clean (111) surface of rhodium, surface Rh atom (bonded to 9 Rh, and to C of the adsorbate; 0.1 Å above the adsorbate-free surface's top heavy atom) beside intact adsorbed HCHO, adsorbate coverage of 1.01 per nm² by r2SCAN ΔSCF on r2SCAN+rVV10 geometries => Rh 3d5/2 core-electron binding energy (CEBE) from EF on a scale anchored to one measured line 307.00 eV, ΔBE(Rh 3d5/2) vs. the substrate peak -0.22 eV, Rh 3d5/2 core-level shift excluding final-state screening, relative to the same line of the substrate -0.47 eV, ΔBE_final(Rh 3d5/2) vs. substrate peak 0.25 eV